crystal & space group & theory & remark & energy of mixing from ZnIn2SnP4 and ZnTl2SnP4 in the I-42m structure [meV/atom] \\
\hline
ZnTlInSnP4 & I-4 & LDA (VWN) & doubtful: it includes the strain energy of another functional's geometry & 0.567 \\